Simulation summary

Calculations on trigonal Ga2NP in #156 with PET-OMat-S (machine-learned potential) yield a ΔHf of -0.21 eV/atom.
With GFN1-xTB (tight binding), we obtain for SnGeSi8C10 in C222 a CBM effective mass of 0.42 m0.
Calculations on a neutral Ti vacancy in tetragonal TiSnS4 in #82 (30-atom cell, from the pure elements) with AM05 (remark: doubtful: it includes the strain energy of another functional's geometry) yield a defect formation enthalpy ΔHf of 3.72 eV.
Calculations on hexagonal HfTe2 in #186 with vdW-DF-C09 yield a density of states within about 0.2 eV of the Fermi energy of 0.296 states/eV per atom.